Calculated properties

[DFT-HSE06] single Ni atom adsorbed on a suspended 2H-MoS2 monolayer (remark: not checked against measurements): binding energy of the free neutral atom to the sheet (positive if bound) = 1.88 eV
[DFT-HSE06] single Cr atom adsorbed on a suspended 2H-WS2 monolayer (remark: not checked against measurements): binding energy of the free neutral atom to the sheet (positive if bound) = 0.48 eV